Simulation summary

Within HSE06, a Bi-on-Sn substitution in a sheet of SnGeSe4 (1 in every 4 substituted) is found to have a workfunction of 6.17 eV.
The (110) surface of Ni3In4 (C2/m) (11.6 Å film) was studied in WC, where its workfunction equals 3.99 eV.
Within HSE06, HfNb2VC4 (1 0 0) (No. 139) (slab thickness = 11.1 Å) is found to have a workfunction of 3.64 eV.
SrNiAl2 (11-20) (No. 166) (slab thickness = 12.5 Å) was studied in LDA, where its workfunction equals 3.66 eV.
The (110) surface of TaCu2Al (P4/mmm) (6.1 Å film) was studied in r²SCAN, where its workfunction equals 4.43 eV.
Within PBEsol, HfNiSi3 (1 0 0) (No. 65) (slab thickness = 3.9 Å) is found to have a workfunction of 4.69 eV.
Ba2PdGa2 (0 1 0) (No. 12) (slab thickness = 8.6 Å) was studied in LDA, where its workfunction equals 2.21 eV.
Within HSE06, Zr2N (1 1 0) (No. 141) (slab thickness = 7.9 Å) is found to have a workfunction of 3.14 eV.
Within HSE06, the (101) surface of TaMo3 (P4/nmm) (9.2 Å film) is found to have a workfunction of 3.78 eV.
A (100) film of BaPdGe3 (film thickness ~9 Å) was studied in HSE06, where its workfunction equals 3.77 eV.
Within PBEsol, the (001) surface of ScMnGe (P4/nmm) (20.2 Å film) is found to have a workfunction of 3.24 eV.
The (111) surface of Ba2IrO6 (Fm-3m) (14.0 Å film) was studied in HSE06, where its workfunction equals 4.84 eV.
The (100) surface of NbAu (Cmme) (3.6 Å film) was studied in r²SCAN, where its workfunction equals 4.28 eV.
Within r2SCAN+rVV10, mu-phase Ta6Ni7 (10-11) (slab thickness = 8.2 Å) is found to have a workfunction of 4.42 eV.
Within vdW-DF2, D022 TaNi3 (1 0 0) (No. 139) (slab thickness = 3.6 Å) is found to have a workfunction of 4.90 eV.
Within EV93, a neutral S monovacancy (site 6 of 6) in a sheet of TaSn3S6Se2 (36 atoms per supercell) (remark: doubtful) is found to have a workfunction of 4.71 eV.
TiVCoAl (1 1 0) (No. 216) (slab thickness = 8.4 Å) was studied in r²SCAN (remark: doubtful), where its workfunction equals 4.34 eV.
Ta2WGe6 (0 0 1) (No. 21) (slab thickness = 6.7 Å) was studied in HSE06, where its workfunction equals 4.32 eV.
BaNiGe (1 0 0) (No. 129) (slab thickness = 10.3 Å) was studied in PBEsol, where its workfunction equals 2.72 eV.
The (100) surface of BaPd2GaSb (P4/nmm) (4.6 Å film) was studied in PBEsol, where its workfunction equals 3.17 eV.
Ga2PSb (0 1 0) (No. 12) (slab thickness = 7.3 Å) was studied in r²SCAN, where its workfunction equals 4.67 eV.
Within PBEsol, a (10-10) film of Mn2Fe3Al4 (~14 Å thick, indexed on the ordered crystal's axes) is found to have a workfunction of 4.24 eV.
The (010) surface of TiIr2 (Cmmm) (17.7 Å film) was studied in r²SCAN, where its workfunction equals 5.10 eV.
Within HISS+SOC, TaNb2C3 (1 0 0) (No. 129) (slab thickness = 9.4 Å) is found to have a workfunction of 3.89 eV.